Computed values

We ran transition-state theory on ωB97M(2)//PBE0-D3(BJ) on the gas-phase reaction GaMe2(OiPr) → GaMe2(OH) + propene (remark: not checked against measurements) and found that its log10 of the HPL rate constant k∞ in s⁻¹ at 200 °C is -15.4, its log10 of the HPL rate constant k∞ in s⁻¹ at 300 °C is -10.3 and its log10 of the HPL rate constant k∞ in s⁻¹ at 400 °C is -6.7.
When gaseous CuCp(NH3) (name: ammine(cyclopentadienyl)copper) is calculated with ωB97X-D3(BJ), the center-to-ligand d_min(Cu–C) is 2.208 Å, the center-to-ligand d_max(Cu–C) is 2.246 Å, the distance between Cu and N is 1.978 Å and the angle at Cu between the Cp ring center and N is 177 °.
We ran LAK + Boltzmann transport with a constant relaxation time on A15 Mo3Os (r2SCAN-relaxed structure) (remark: the same calculation in r2SCAN missed its lab check on Hall coefficients for a constant mean free path; the mean Hall coefficient's sign depends on the scattering that is assumed) and found that its ordinary Hall coefficient R_0 in the weak-field limit at 295 K (negative for electron-like carriers) is 0.487 ×10⁻¹⁰ m³/C.
We ran ωB97M(2)//PBE0-D3(BJ) on the gas-phase reaction InI3 + NH3 → InI2(NH2) + HI (remark: not checked against measurements) and found that its heat of reaction at 298 K (ΔH, negative if exothermic) is 125.1 kJ mol⁻¹.